According to r2SCAN meta-GGA, antipolar orthorhombic (Pbca) HfO2 with Sr on 3.12% of the cation sites and compensating vacancies on 1.56% of the O sites (clamped to the polar phase's (111) plane at +2% biaxial strain, in its own lowest orientation, one quasi-random Hf31SrO63 cell) (remark: not checked against measurements) has a shortest pseudocubic lattice parameter of 5.075 angstrom, a length of the middle pseudocubic axis of 5.123 angstrom and a longest pseudocubic axis of 5.293 angstrom.
At the r2SCAN meta-GGA level, antipolar orthorhombic (Pbca) HfO2 with Y on 6.25% of the cation sites and compensating vacancies on 1.56% of the O sites, with the dopants filling adjacent cation planes in turn, normal to the polar phase's b axis (stress-free, Hf30Y2O63 cell) shows a shortest pseudocubic lattice parameter of 5.024 angstrom, a length of the middle pseudocubic axis of 5.090 angstrom and a longest pseudocubic axis of 5.245 angstrom.
According to HSE06 hybrid DFT, tetragonal (P42/nmc) HfO2 with La on 6.25% of the cation sites and compensating vacancies on 1.56% of the O sites (stress-free, one quasi-random Hf30La2O63 cell) (remark: not checked against measurements; the tetragonal cell is distorted, and is tetragonal only on average) has a shortest pseudocubic lattice parameter of 5.125 angstrom, a length of the middle pseudocubic axis of 5.135 angstrom and a longest pseudocubic axis of 5.166 angstrom.
At the DFT-LDA level, oxygen-deficient, strontium-doped ZrO2 in the tetragonal P42/nmc structure (compensating vacancies on 3.12% of O sites, dopants on 6.25% of cation sites and filling one by one the adjacent cation layers stacked along b of the polar cell) (fully relaxed Zr30Sr2O62 supercell) (remark: not checked against measurements) shows a shortest pseudocubic lattice parameter of 5.077 angstrom, a length of the middle pseudocubic axis of 5.078 angstrom and a longest pseudocubic axis of 5.088 angstrom.
At the DFT-LDA level, Hf0.5Zr0.5O2 in the antipolar Pbca structure with a cation-site Ti doping level of 9.38% (σ = 0, single SQS configuration, Zr15Hf14Ti3O64) (remark: not checked against measurements) shows a shortest pseudocubic lattice parameter of 4.937 angstrom, a length of the middle pseudocubic axis of 4.993 angstrom and a longest pseudocubic axis of 5.169 angstrom.
According to DFT-LDA, polar orthorhombic (Pca21) Hf0.5Zr0.5O2 with Ti on 6.25% of the cation sites (clamped to the polar phase's (001) plane at +3% biaxial strain, in its own lowest orientation, one quasi-random Hf15Zr15Ti2O64 cell) (remark: not checked against measurements) has a shortest pseudocubic lattice parameter of 4.887 angstrom, a length of the middle pseudocubic axis of 5.125 angstrom and a longest pseudocubic axis of 5.341 angstrom.
At the DFT-LDA level, ZrO2 in space group Pca2₁ (No. 29) (in-plane cell vectors of the polar phase's (001) plane scaled by +2% biaxial strain, own orientation of lowest energy) (remark: not checked against measurements) shows a shortest pseudocubic lattice parameter of 4.946 angstrom, a length of the middle pseudocubic axis of 5.117 angstrom and a longest pseudocubic axis of 5.318 angstrom.
According to DFT-LDA, P21/c ZrO2 co-doped with 12.5% Nb on the cation sublattice and 6.25% N on the anion sublattice (σ = 0, single SQS configuration, Zr28Nb4O60N4) (remark: not checked against measurements) has a shortest pseudocubic lattice parameter of 5.069 angstrom, a length of the middle pseudocubic axis of 5.152 angstrom and a longest pseudocubic axis of 5.242 angstrom.
At the HSE06 hybrid DFT level, monoclinic (P21/c) Hf0.5Zr0.5O2 with Y on 12.5% of the cation sites, Ge on 6.25% of the cation sites and compensating vacancies on 3.12% of the O sites (stress-free, one quasi-random Hf13Zr13Y4Ge2O62 cell) (remark: not checked against measurements) shows a shortest pseudocubic lattice parameter of 5.173 angstrom, a length of the middle pseudocubic axis of 5.189 angstrom and a longest pseudocubic axis of 5.330 angstrom.
According to r2SCAN meta-GGA, the P21/c phase of HfO2 (in-plane cell vectors of the polar phase's (101) plane scaled by -1% biaxial strain, own orientation of lowest energy) (remark: not checked against measurements; the monoclinic phase is strongly distorted) has a shortest pseudocubic lattice parameter of 4.980 angstrom, a length of the middle pseudocubic axis of 5.168 angstrom and a longest pseudocubic axis of 5.510 angstrom.
According to DFT-LDA, the antipolar Pbca polymorph of Hf0.5Zr0.5O2 co-substituted with aluminum (6.25% of metal sites) and gallium (6.25% of metal sites) and compensated by oxygen vacancies (3.12% of oxygen sites) (σ = 0, single SQS configuration, Hf14Zr14Al2Ga2O62) (remark: not checked against measurements) has a shortest pseudocubic lattice parameter of 4.968 angstrom, a length of the middle pseudocubic axis of 4.995 angstrom and a longest pseudocubic axis of 5.125 angstrom.
According to DFT (PBEsol), tetragonal (P42/nmc) HfO2 with Zr on 75% of the cation sites (stress-free, one quasi-random Zr24Hf8O64 cell) has a shortest pseudocubic lattice parameter of 5.063 angstrom, a length of the middle pseudocubic axis of 5.063 angstrom and a longest pseudocubic axis of 5.176 angstrom.
According to DFT (PBEsol), silicon-doped tetragonal-phase ZrO2 (P42/nmc), doping level 6.25% of cation sites (Zr30Si2O64 SQS supercell, one configuration, matched to the polar phase's (111) plane at -3% biaxial strain, own lowest-energy orientation) (remark: not checked against measurements; the tetragonal cell is distorted, and is tetragonal only on average) has a shortest pseudocubic lattice parameter of 5.039 angstrom, a length of the middle pseudocubic axis of 5.045 angstrom and a longest pseudocubic axis of 5.231 angstrom.
According to r2SCAN meta-GGA, antipolar orthorhombic (Pbca) Hf0.5Zr0.5O2 with La on 6.25% of the cation sites, Al on 6.25% of the cation sites and compensating vacancies on 3.12% of the O sites (stress-free, one quasi-random Hf14Zr14La2Al2O62 cell) (remark: not checked against measurements) has a shortest pseudocubic lattice parameter of 5.063 angstrom, a length of the middle pseudocubic axis of 5.125 angstrom and a longest pseudocubic axis of 5.210 angstrom.
According to r2SCAN+rVV10, In-doped Pbcn HfO2 (18.8 cat.% In) with compensating O vacancies on 4.69% of O sites (σ = 0, single SQS configuration, Hf26In6O61) (remark: not checked against measurements) has a shortest pseudocubic lattice parameter of 4.962 angstrom, a length of the middle pseudocubic axis of 5.217 angstrom and a longest pseudocubic axis of 5.630 angstrom.
At the r2SCAN+rVV10 level, polar orthorhombic (Pca21) ZrO2 with Mg on 3.12% of the cation sites and compensating vacancies on 1.56% of the O sites (Zr31MgO63 SQS supercell, one configuration, matched to the polar phase's (001) plane at -1% biaxial strain, own lowest-energy orientation) (remark: not checked against measurements) shows a shortest pseudocubic lattice parameter of 5.008 angstrom, a length of the middle pseudocubic axis of 5.126 angstrom and a longest pseudocubic axis of 5.209 angstrom.